Simulation summary

According to B1WC, neutral interstitial Ar in Al1 As1 Ca1 O1 (P6$_3$mc) (supercell size: 32 atoms) has a calculated widest gap near the Fermi level of 2.775 eV and a calculated gap between filled and empty levels of 2.775 eV.
According to r²SCAN, the (001) surface of TaNbC2 (I41/amd) (11.1 Å film) has a surface energy of 1.6 J/m2.